compound  symmetry  case  theory  result
NiAs-type SnCu  P63/mmc  -  GGA-PBEsol  resistivity times mean free path, ρλ (in the basal plane) 8.430 10⁻¹⁶ Ω m²; resistivity times mean free path, ρλ (along c) 10.04 10⁻¹⁶ Ω m²
hexagonal SbCu  P6_3/mmc, hexagonal  -  GGA-PBEsol  resistivity times mean free path, ρλ (in the basal plane) 8.961 10⁻¹⁶ Ω m²; resistivity times mean free path, ρλ (along c) 7.769 10⁻¹⁶ Ω m²
rhombohedral Lu2NS  R3m, rhombohedral  -  r²SCAN  resistivity times mean free path, ρλ (in the basal plane) 13.85 10⁻¹⁶ Ω m²; resistivity times mean free path, ρλ (along c) 44.94 10⁻¹⁶ Ω m²
tetragonal TaAg2In  P4mm, tetragonal  keeping the ZrAg2In lattice  r²SCAN  resistivity times mean free path, ρλ (in the basal plane) 12.87 10⁻¹⁶ Ω m²; resistivity times mean free path, ρλ (along c) 16.81 10⁻¹⁶ Ω m²
tetragonal Ru2Cu  I4/mmm, tetragonal  -  SOGGA  resistivity times mean free path, ρλ (in the basal plane) 5.545 10⁻¹⁶ Ω m²; resistivity times mean free path, ρλ (along c) 11.85 10⁻¹⁶ Ω m²
Nb2PtAu  I4/mmm  -  r²SCAN+rVV10  resistivity times mean free path, ρλ (in the basal plane) 8.239 10⁻¹⁶ Ω m²; resistivity times mean free path, ρλ (along c) 10.93 10⁻¹⁶ Ω m²
fcc Cu  -  -2% [001] uniaxial strain  r²SCAN  resistivity times mean free path, ρλ (in the basal plane) 6.524 10⁻¹⁶ Ω m²; resistivity times mean free path, ρλ (along c) 6.615 10⁻¹⁶ Ω m²; energy relative to the unstrained cell 0.517 meV/atom; uniaxial stress, positive in tension -1.062 GPa
trigonal Ni2Cu2Ge  P-3m1, trigonal  -  GGA-PBEsol  resistivity times mean free path, ρλ (in the basal plane) 7.599 10⁻¹⁶ Ω m²; resistivity times mean free path, ρλ (along c) 8.671 10⁻¹⁶ Ω m²; Poisson's ratio (Hill average) 0.373; longitudinal speed of sound in a polycrystal 5.066 km/s; transverse speed of sound in a polycrystal 2.281 km/s; elastic Debye temperature 328.7 K
tetragonal TaRh2Al  I4/mmm, tetragonal  -  r²SCAN  resistivity times mean free path, ρλ (in the basal plane) 30.25 10⁻¹⁶ Ω m²; resistivity times mean free path, ρλ (along c) 15.53 10⁻¹⁶ Ω m²
Ag2AlIn  R3m  -  r²SCAN  resistivity times mean free path, ρλ (in the basal plane) 9.914 10⁻¹⁶ Ω m²; resistivity times mean free path, ρλ (along c) 12.05 10⁻¹⁶ Ω m²
TiPd2In  P4/mmm  -  GGA-PBEsol  resistivity times mean free path, ρλ (in the basal plane) 13.25 10⁻¹⁶ Ω m²; resistivity times mean free path, ρλ (along c) 29.27 10⁻¹⁶ Ω m²
tetragonal LaPdGe2Si  I4mm, tetragonal  -  GGA-PBEsol  resistivity times mean free path, ρλ (in the basal plane) 14.62 10⁻¹⁶ Ω m²; resistivity times mean free path, ρλ (along c) 41.44 10⁻¹⁶ Ω m²; Poisson's ratio (Hill average) 0.306; longitudinal speed of sound in a polycrystal 4.819 km/s; transverse speed of sound in a polycrystal 2.548 km/s; elastic Debye temperature 317.3 K
trigonal Ti2N  P-3m1, trigonal  -  BEEF-vdW  resistivity times mean free path, ρλ (in the basal plane) 8.755 10⁻¹⁶ Ω m²; resistivity times mean free path, ρλ (along c) 7.292 10⁻¹⁶ Ω m²
hexagonal YAlGa  P-6m2, hexagonal  keeping the YAlSi lattice  GGA-PBEsol  resistivity times mean free path, ρλ (in the basal plane) 12.94 10⁻¹⁶ Ω m²
tetragonal NbNi2Ga  P4/mmm, tetragonal  -  r²SCAN  resistivity times mean free path, ρλ (in the basal plane) 6.482 10⁻¹⁶ Ω m²; resistivity times mean free path, ρλ (along c) 11.21 10⁻¹⁶ Ω m²
tetragonal TaGe2  I4/mmm, tetragonal  keeping the MoGe2 lattice  GGA-PBEsol  resistivity times mean free path, ρλ (in the basal plane) 11.91 10⁻¹⁶ Ω m²; resistivity times mean free path, ρλ (along c) 16.97 10⁻¹⁶ Ω m²
hexagonal YAgP  P-6m2, hexagonal  -  optPBE-vdW  resistivity times mean free path, ρλ (in the basal plane) 15.88 10⁻¹⁶ Ω m²; resistivity times mean free path, ρλ (along c) 14.30 10⁻¹⁶ Ω m²
HfZnAl2  I4/mmm  -  r²SCAN  resistivity times mean free path, ρλ (in the basal plane) 9.892 10⁻¹⁶ Ω m²; resistivity times mean free path, ρλ (along c) 9.729 10⁻¹⁶ Ω m²
tetragonal Sc2ZrGa  P4/mmm, tetragonal  -  GGA-PBEsol  resistivity times mean free path, ρλ (in the basal plane) 10.41 10⁻¹⁶ Ω m²; resistivity times mean free path, ρλ (along c) 18.02 10⁻¹⁶ Ω m²; Poisson's ratio (Hill average) 0.256; longitudinal speed of sound in a polycrystal 5.282 km/s; transverse speed of sound in a polycrystal 3.024 km/s; elastic Debye temperature 365.4 K
AlCu  I41/amd  -  GGA-PBEsol  resistivity times mean free path, ρλ (in the basal plane) 7.192 10⁻¹⁶ Ω m²; resistivity times mean free path, ρλ (along c) 8.862 10⁻¹⁶ Ω m²
hcp Al  -  -  r²SCAN  resistivity times mean free path, ρλ (in the basal plane) 5.128 10⁻¹⁶ Ω m²; resistivity times mean free path, ρλ (along c) 4.598 10⁻¹⁶ Ω m²
TiAu2Zn  I4/mmm  on the lattice of TiPd2Zn  GGA-PBEsol  resistivity times mean free path, ρλ (in the basal plane) 11.62 10⁻¹⁶ Ω m²; resistivity times mean free path, ρλ (along c) 13.18 10⁻¹⁶ Ω m²
rhombohedral Hf2CCd  R3m, rhombohedral  -  r²SCAN  resistivity times mean free path, ρλ (in the basal plane) 12.32 10⁻¹⁶ Ω m²; resistivity times mean free path, ρλ (along c) 37.88 10⁻¹⁶ Ω m²
tetragonal Ir2Pt  I4/mmm, tetragonal  -  r²SCAN  resistivity times mean free path, ρλ (in the basal plane) 4.088 10⁻¹⁶ Ω m²; resistivity times mean free path, ρλ (along c) 5.229 10⁻¹⁶ Ω m²